First-principles data

Calculations on the (100) surface of Mn5SiO12 in Cmmm (another cut) with r2SCAN yield a surface energy of 1.29 J/m².
With r2SCAN+U, we obtain for the (101) surface of FeMoF6 in Imma (remark: may be polar) a surface energy of 0.58 J/m².
With r2SCAN, we obtain for a (10-10)-oriented surface of CaLiAs in P-62m a surface energy of 1.01 J/m².
With r2SCAN+rVV10, we obtain for the (01-15) surface of CsRb2TlAt4 in R-3m a surface energy of 0.17 J/m².